Calculations on the aqueous cleavage of the Ga-N bond of Ga(OH)2(H2O)-NHGa(OH)2(H2O) (a cluster model of GaN) by NH2OH (by its O) (3 further explicit waters, etchant at 1 mol/L, a path on which the metal first binds the new group) with PBE0-D3(BJ)/SMD//B3LYP-D4 (remark: this method missed its lab check; the metal has fewer neighbors than in many solids, so may react far more easily than its film; the metal may hold too few waters; ωB97M-V's barriers on metals are below measured ones; forms with a further bridge, which can be much lower, were left out) yield a Gibbs energy barrier at 25 °C (largest rise from the reactants or any minimum reached first) of 66.7 kJ/mol and a log10 of the Eyring rate per bond in s⁻¹ (25 °C, 1 mol/L of etchant) of 1.1.

With PBE0-D3(BJ)/SMD//B3LYP-D4, we obtain for the aqueous cleavage of the Si-C bond of Si(OH)3-CH3 (a cluster model of a low-k organosilicate) by water (helped by ethylenediamine) (3 further explicit waters, etchant at 1 mol/L, associative path) (remark: this method missed its lab check) a Gibbs energy barrier at 25 °C (largest rise from the reactants or any minimum reached first) of 151.0 kJ/mol and a log10 of the Eyring rate per bond in s⁻¹ (25 °C, 1 mol/L of etchant) of -13.7.

Calculations on attack of OH⁻ in water that cleaves the Si–N bond at the Si(NH₂)-NH corner of a Si₄(NH)₆ cage (a model of silicon nitride with the other corners H-capped) (3 further explicit waters, etchant at 1 mol/L, associative path) with ωB97M-V/C-PCM//B3LYP-D4 (remark: this method missed its lab check; ωB97M-V's Si-N barriers are far below those from measured etch rates) yield a Gibbs energy barrier at 25 °C (largest rise from the reactants or any minimum reached first) of 53.7 kJ/mol and a log10 of the Eyring rate per bond in s⁻¹ (25 °C, 1 mol/L of etchant) of 3.4.

Calculations on the aqueous cleavage of the Si-Si bond of Si(SiH3)(PH2)(OH)-SiH3 (a cluster model of silicon with phosphorus) by OH⁻ (3 further explicit waters, etchant at 1 mol/L, associative path) with ωB97M-V/C-PCM//B3LYP-D4 (remark: this method missed its lab check) yield a Gibbs energy barrier at 25 °C (largest rise from the reactants or any minimum reached first) of 54.4 kJ/mol and a log10 of the Eyring rate per bond in s⁻¹ (25 °C, 1 mol/L of etchant) of 3.3.

Calculations on the aqueous reaction in which the HO₂⁻ anion oxidizes the gallium–phosphorus bond of the GaP model cluster Ga(OH)₂(H₂O)-PH₂ (3 further explicit waters, etchant at 1 mol/L, multistep oxidation) with PBE0-D3(BJ)/SMD//B3LYP-D4 (remark: this method missed its lab check; B3LYP-D4 and ωB97M-V disagree, so the saddle may be misplaced; the metal has fewer neighbors than in many solids, so may react far more easily than its film; the metal may hold too few waters; ωB97M-V's barriers on metals are below measured ones) yield a Gibbs energy barrier at 25 °C (largest rise from the reactants or any minimum reached first) of 88.7 kJ/mol and a log10 of the Eyring rate per bond in s⁻¹ (25 °C, 1 mol/L of etchant) of -2.7.

Calculations on the aqueous cleavage of the Si-O bond of Si(OH)3-OSi(OH)3 (a cluster model of SiO2) by HF with H3O⁺ (3 further explicit waters, etchant at 1 mol/L, its parts already together, an alternative to the lowest path found, associative path) with LC-ωPBE-D3(BJ)/SMD//B3LYP-D4 (remark: this method missed its lab check) yield a Gibbs energy barrier at 25 °C (largest rise from the reactants or any minimum reached first) of 64.0 kJ/mol.

Calculations on aqueous-phase acidic hydrolysis of the silicon–nitrogen bond by H₃O⁺ in silicon nitride modeled as the Si(NH₂)₂F-NHSiH₃ cluster (3 further explicit waters, etchant at 1 mol/L, associative path) with ωB97M-V/SMD//B3LYP-D4 (remark: this method missed its lab check; probably overstates the barrier, as another protonated group would leave first; ωB97M-V's Si-N barriers are far below those from measured etch rates) yield a Gibbs energy barrier at 25 °C (largest rise from the reactants or any minimum reached first) of 34.2 kJ/mol and a log10 of the Eyring rate per bond in s⁻¹ (25 °C, 1 mol/L of etchant) of 6.8.

With PBE0-D3(BJ)/SMD//B3LYP-D4, we obtain for the aqueous cleavage of the Ge-N bond of Ge(OH)3-NHGe(OH)3 (a cluster model of the oxidised surface of a nitride of Ge) by water (3 further explicit waters, in pure water, an alternative to the lowest path found, associative path) (remark: this method missed its lab check) a Gibbs energy barrier at 25 °C (largest rise from the reactants or any minimum reached first) of 49.3 kJ/mol.

Calculations on the Si(GeH₃)F₂-H + H₂O₂ reaction (aqueous Si-H oxidation, cluster model of SiGe) (3 further explicit waters, etchant at 1 mol/L, multistep oxidation) with LC-ωPBE-D3(BJ)/SMD//B3LYP-D4 (remark: this method missed its lab check) yield a Gibbs energy barrier at 25 °C (largest rise from the reactants or any minimum reached first) of 112.5 kJ/mol and a log10 of the Eyring rate per bond in s⁻¹ (25 °C, 1 mol/L of etchant) of -6.9.

With ωB97M-V/C-PCM//B3LYP-D4, we obtain for the aqueous oxidation of the Si-H bond of Si(GeH3)2(SiH3)-H (a cluster model of SiGe) by HO2⁻ (3 further explicit waters, etchant at 1 mol/L, multistep oxidation) (remark: this method missed its lab check; probably too high, as this functional overestimates saddles with a long O-O bond) a Gibbs energy barrier at 25 °C (largest rise from the reactants or any minimum reached first) of 89.1 kJ/mol and a log10 of the Eyring rate per bond in s⁻¹ (25 °C, 1 mol/L of etchant) of -2.8.

With PBE0-D3(BJ)/SMD//B3LYP-D4, we obtain for the aqueous Si(OSiH₃)(OH)₂-OH + HF + H₃O⁺ reaction (Si–O cleavage, SiO₂ cluster model) (3 further explicit waters, etchant at 1 mol/L, its parts already together, an alternative to the lowest path found, associative path) (remark: this method missed its lab check) a Gibbs energy barrier at 25 °C (largest rise from the reactants or any minimum reached first) of 70.6 kJ/mol.

With ωB97M-V/C-PCM//B3LYP-D4, we obtain for the aqueous cleavage of the Si-N bond of Si(NH2)(OH)2-NH2 (a cluster model of silicon nitride) by acid hydrolysis with H3O⁺ (3 further explicit waters, etchant at 1 mol/L, an alternative to the lowest path found, associative path) (remark: this method missed its lab check; ωB97M-V's Si-N barriers are far below those from measured etch rates) a Gibbs energy barrier at 25 °C (largest rise from the reactants or any minimum reached first) of 27.5 kJ/mol.